Crystal	Space group	System	Method	Result
PbSiGe10	P1	-	RPBE	mixing energy relative to PbGe5 and SiGe5 in the P21 structure 17.40 meV atom⁻¹
ordered W0.6Mo0.4	Fmmm, No. 69	(010) surface, slab thickness = 8.9 Å	PBEsol	D(E) averaged from about 0.2 eV below to about 0.2 eV above EF 0.841 states/eV per atom
ordered Ga0.5Al0.5N	P3m1, No. 156	(11-20) surface, slab thickness = 9.4 Å	PET-OMAD-S (machine-learned potential)	surface energy per unit area 2.1 J/m²
ordered GaP0.6As0.4	Cm, No. 8	-	PET-OMat-S (machine-learned potential)	atomic volume 22 Å^3/atom